Computed values

SnIrF6 (space group R-3), in the unit cell of PbIrF6
functional: PBEsol
N(E) within ~0.2 eV of EF: 0.853 states/eV per atom
largest single-site spin moment (m_max): 0.500 μB

NbAl (space group Cmmm)
functional: rSCAN
N(E) within ~0.2 eV of EF: 0.410 states/eV per atom
average vF: 5.927 10⁵ m/s

PtRh2Zn (space group Cmmm)
functional: LDA
N(E) within ~0.2 eV of EF: 0.925 states/eV per atom
average vF: 4.292 10⁵ m/s

Ni4AuCuSn2 (space group Amm2)
functional: r²SCAN
N(E) within ~0.2 eV of EF: 0.573 states/eV per atom

HfNbC (space group R3m)
functional: PBEsol
N(E) within ~0.2 eV of EF: 0.642 states/eV per atom
average vF: 3.907 10⁵ m/s
Hill shear modulus: 51.98 GPa
polycrystalline Young's modulus (Hill): 142.6 GPa
C11: 333.8 GPa
C12: 118.9 GPa

TaVWRu (space group P4mm)
functional: rev-vdW-DF2
N(E) within ~0.2 eV of EF: 0.519 states/eV per atom
average vF: 3.237 10⁵ m/s

HfVInC (space group P-3m1), in the unit cell of TiVInC
functional: MS-PBEl
N(E) within ~0.2 eV of EF: 0.572 states/eV per atom

NbAuAl (space group P63/mmc)
functional: PBEsol
N(E) within ~0.2 eV of EF: 0.680 states/eV per atom
Hill shear modulus: 77.26 GPa
polycrystalline Young's modulus (Hill): 201.6 GPa
C11: 291.0 GPa
C12: 142.8 GPa
C13: 114.4 GPa